DFT results

Task: estimate the r2SCAN+rVV10 result for a free-standing Hf₀.₅Zr₀.₅O₂ slab (parent phase: antipolar orthorhombic Pbca, orientation: (100), cation layers: 6) (orientation given in the axes of a 10.0 × 5.2 × 5.1 Å cell, Hf planes alternating with Zr planes, 1 H₂O per surface, in-plane cell area 27 Å²) (remark: not checked against measurements).
Answer: mean cation Bader charge in cation layer 1 (counted from the surface, mean of both faces) 2.63 e, mean cation Bader charge in cation layer 2 (counted from the surface, mean of both faces) 2.66 e and mean cation Bader charge in cation layer 3 (counted from the surface, mean of both faces) 2.67 e

Q: What does r2SCAN+rVV10 give for a substrate-free HfO₂ film 8 cation layers thick, cut parallel to the (111) plane of the non-polar Pbcn crystal (bare slab, Miller indices for a 4.9 × 5.7 × 5.2 Å cell) (remark: not checked against measurements)?
A: The mean cation Bader charge in cation layer 1 (counted from the surface, mean of both faces) is 2.61 e, the mean cation Bader charge in cation layer 2 (counted from the surface, mean of both faces) is 2.67 e, the mean cation Bader charge in cation layer 3 (counted from the surface, mean of both faces) is 2.67 e and the mean cation Bader charge in cation layer 4 (counted from the surface, mean of both faces) is 2.67 e.